DFT results

According to PBEsol, the Au(Mg) defect in spinel MgRh₂O₄ (1/8 substitution) (remark: doubtful: it includes the strain energy of another functional's geometry) has a substitutional energy of 6.0 eV. At the r2SCAN level, the Mo(Fe) defect in C15 HfFe₂ (1/16 substitution) (remark: doubtful: it includes the strain energy of another functional's geometry) shows a substitutional energy of 0.8 eV. According to PET-MAD-S 1.6 (machine-learned potential), the Au(Mg) defect in MgAl₇ [R-3m] (1/4 substitution) has a substitutional energy of -1.4 eV. According to LDA, As substituting for S (next to 3 Nb) in NbMoS4 [P-6m2] (1 in 16) (remark: doubtful: it includes the strain energy of another functional's geometry) has a substitutional energy of 2.3 eV. At the rev-vdW-DF2 level, As substituting for S (site 1 of 2) in SnSTe [P3m1] (1 in 8) (remark: doubtful: it includes the strain energy of another functional's geometry) shows a substitutional energy of 1.0 eV. At the r2SCAN+rVV10 level, the Fe(Mo) defect (next to 5 S and 1 Se) in WMoS₃Se [Cm] (1/4 substitution) (remark: doubtful: it includes the strain energy of another functional's geometry) shows a substitutional energy of 3.1 eV. According to PBE, the B(Si) defect in rutile-type SiO₂ (1/8 substitution) (remark: doubtful: it includes the strain energy of another functional's geometry) has a substitutional energy of 4.7 eV. According to r2SCAN, Sb substituting for Si in SiGe [P-3m1] (1 in 18) (remark: doubtful: it includes the strain energy of another functional's geometry) has a substitutional energy of 1.0 eV. At the PBEsol level, the Zr(Ti) defect (site 3 of 3) in VTi₃Si₄ [Pmmm] (1/12 substitution) shows a substitutional energy of 0.3 eV. According to MACE-MPA-0 (machine-learned potential), the Cd(Al) defect (site 2 of 3) in Mg₅Al₃ [Amm2] (1/24 substitution) has a substitutional energy of -0.1 eV. At the LDA level, Te substituting for Sb in InAlAsSb [P3m1] (1 in 9) shows a substitutional energy of 0.0 eV. At the PBE level, the Ge(Al) defect (next to 6 Al, 2 Ta and 4 Ti) in TiTaAl₂ [P2/m] (1/18 substitution) shows a substitutional energy of -0.2 eV. At the r2SCAN level, the Mg(Ga) defect (next to 3 As and 1 P) in In₆Ga₂PAs₇ [Pm] (1/4 substitution) shows a substitutional energy of 0.2 eV. According to LDA, the Ge(Sn) defect in Hf₂SnSiO₈ [I-4m2] (1/4 substitution) (remark: doubtful) has a substitutional energy of -1.9 eV. At the PBE level, the As(Ge) defect (site 3 of 3) in ordered Pd₂Ge₀.₅Si₀.₅ [P-6] (1/6 substitution) shows a substitutional energy of 0.4 eV. According to r2SCAN, Zn substituting for In in InI [C2/c] (1 in 14) has a substitutional energy of 1.5 eV.